{"formula": "Sr3AcSb2N", "sg": "Immm", "xc": "r2SCAN+rVV10", "n(Sb 5p) per atom summed over filled states": 4.5, "band center ε_5p − E_VBM of occupied Sb states [eV]": -1.67, "n(N 2p) per atom summed over filled states": 4.3, "band center ε_2p − E_VBM of occupied N states [eV]": -1.76}
{"formula": "La5Ni4", "sg": "C2/m", "xc": "r²SCAN", "colour parameter L*": 81, "a* coordinate in CIELAB color space": 1, "CIE b*": 4, "C* (CIELAB color)": 4}